{"compound": "NbCo3", "space_group": "R-3m", "method": "GGA-PBEsol", "density of states within about 0.4 eV of the Fermi level [states/eV per atom]": 1.092, "shear modulus (Hill average) [GPa]": 136.5, "Young's modulus (Hill average) [GPa]": 349.3, "elastic constant C11 [GPa]": 454.1, "elastic constant C12 [GPa]": 177.2, "elastic constant C13 [GPa]": 154.8}
{"compound": "CrB-type scandium monosilicide", "system": "Sc-site Na, 1 out of 14", "method": "SG4", "density of states within about 0.4 eV of the Fermi level [states/eV per atom]": 0.525}